When the reaction Al* + CF3COOH(g) → Al(CF3COO)* + H* (on O) at a top Al atom (originally bonded to 3 O) on clean α-Al2O3(0001) (lateral cell area of 1.37 nm²) is calculated with r2SCAN+rVV10 (remark: not checked against measurements), the reaction energy ΔE for taking up the ligand is -2.65 eV. When the reaction AlH2* + F* + SiH4(g) → AlH3* + SiH3F(g) at a top Al atom (originally bonded to 5 F) on α-AlF3(11-20) (1.39 nm² cell) is calculated with RPBE//r2SCAN+rVV10 (remark: not checked against measurements; a state may be metastable), the reaction energy ΔE for taking up the ligand is 0.88 eV. We ran r2SCAN+rVV10 on the reaction Hf* + F* + Hhfac(g) → Hf(hfac)* + HF(g) at a top Hf atom (originally bonded to 5 F and 1 O) on amorphous-phase HfO2, θ(F) = 6.7 nm⁻² (lateral cell area of 1.19 nm²) (remark: not checked against measurements; a state may be metastable; one patch of a glass that a learned potential made; the surface is metastable, as it has a lower form) and found that its reaction energy ΔE for taking up the ligand is -0.56 eV.